Calculated properties

r²SCAN on HSE06 geometries run on monoclinic gallium(III) oxide, substitutional sulfur impurity at the oxygen site, charge +1, spin 1/2, on the O site with 3 Ga at a mean 1.91 Å, about C1 symmetry, nucleus: Ga with 5 O at 1.92 to 2.12 Å and 1 S at 2.32 Å, 2.32 Å from the atom with the most spin (remark: this charge is never the stable one) finished: integrated spin magnetization in the atom's Voronoi volume = -0.003 electrons